Calculated properties

Formula  Space group  Case  Method  Remark  Result
GeBiSbSe4  I-4m2  -  PET-OMat-S (machine-learned potential)  -  volume 27.4 Å3/atom
Ag3Cu3Sn2  P-6m2  -  LAK  doubtful: it includes the strain energy of another functional's geometry  formation energy per atom 0.20 eV atom⁻¹
GaAlO3  R-3c  -  DFT (PBE)  -  effective mass of electrons 0.32 m0
Ti2NF2I  Pmmm  -  SevenNet-0 (machine-learned potential)  -  B0 102 GPa
cubic CsO4Cl  -  under biaxial strain of +1.2% in the (111) plane  revPBE  -  frequency of the lowest Γ-point optical mode (negative values denote imaginary frequencies) 22.10 cm^-1
MgCd2SnO4  Amm2  -2% uniaxial strain along [010]  LAK  -  effective mass of electrons 0.36 m0
K6Si2O7  P21/c  -  mBJ  -  calculated minimum direct energy gap 6.779 eV
Na4IrO4  I4/m  -  HSE06 hybrid DFT  -  maximum local spin moment 1.750 μB
AgCu2In  F-43m  -  DFT (PBE)  -  volume 16.1 Å3/atom
Co4NiSi10  I4/m  -2.25% biaxial strain parallel to (001), zero out-of-plane strain  DFT (PBEsol)  doubtful  E_strained − E_unstrained 17.61 meV atom⁻¹
Ga6PNAs3Sb  Cm  -  r2SCAN meta-GGA  -  density of states N(E) averaged over approximately EF ± 0.4 eV 0.066 states/eV per atom
Ga2CS  P3m1  under biaxial strain of +1.2% in the (10-10) plane  DFT (PBEsol)  -  E_strained − E_unstrained 2.479 meV atom⁻¹; average in-plane stress (tensile positive) 2.238 GPa